crystal  space group  case  theory  remark  vacuum work function [eV]
Ag3Cu2  No. 166  (10-11)-oriented surface, slab thickness = 12.0 Å  r2SCAN+D4  -  4.2
Cu3Sn  No. 139  (100)-oriented surface, slab thickness = 3.8 Å  HSE06  doubtful  4.4
Ti3W3Al2  No. 155  (10-10)-oriented surface, slab thickness = 10.2 Å  HSE06  -  4.0
Ir4Rh4Ni  No. 139  (110)-oriented surface, slab thickness = 11.3 Å  HSE06  -  5.3
PtAuAg2  P-6m2  (11-20) surface, 4.2 Å film  r2SCAN  -  4.7
La6InSn2  No. 189  (10-10)-oriented surface, slab thickness = 22.6 Å  r2SCAN  -  2.7
Au3Ag7  No. 12  (110)-oriented surface, slab thickness = 7.8 Å  OFR2  -  4.3
Nb2VMo  No. 225  (110)-oriented surface, slab thickness = 6.7 Å  GAM  -  4.5
CrP4  -  (001) film, about 11 Å thick  r2SCAN  doubtful  5.2
NbRh8  No. 139  (001)-oriented surface, slab thickness = 3.8 Å  r2SCAN+rVV10  -  5.0
CoCu2  No. 225  (111)-oriented surface, slab thickness = 15.6 Å  PBEsol  -  4.9
La2Sc  -  (110) surface slab, thickness: approx. 10 Å  mBEEF  -  2.8
NbW2MoS8  No. 6  free-standing 2D crystal, 1 layer thick  r2SCAN  -  6.0
Nb2CSi  No. 194  (11-20)-oriented surface, slab thickness = 6.4 Å  PBEsol  -  4.0
TiVGe  No. 129  (001)-oriented surface, slab thickness = 7.0 Å  r2SCAN  -  3.3
CaIrSn3  No. 107  (100)-oriented surface, slab thickness = 7.1 Å  LDA  doubtful: the cells may differ in a second way, such as a distortion that only some of them made, so their differences needn't come from the stated change  4.1